First-principles data

crystal & symmetry & system & functional & index of refraction at λ = 589 nm (if hν is below the direct bandgap) & double refraction at 589 nm (if that is longer than the direct-gap wavelength) \\
\hline
perovskite VScO3 & - & gap: HSE06, wavelength: 589, thickness: 500 & r2SCAN with independent particles and HSE06's gap, at 589 nm & 2.79 & 1.000 \\
KNbO2 & P63/mmc & gap: HSE06, wavelength: 589, thickness: 500 & r2SCAN with independent particles and HSE06's gap, at 589 nm & 3.17 & 1.380 \\
VMg3S4 & #164 & gap: HSE06, wavelength: 589, thickness: 500 & r2SCAN+rVV10 with independent particles and HSE06's gap, at 589 nm & 2.39 & 0.033 \\
Sn7HfMg7GeF48 & #146 & gap: HSE06, wavelength: 589, thickness: 500 & r2SCAN with independent particles and HSE06's gap, at 589 nm & 1.46 & 0.002 \\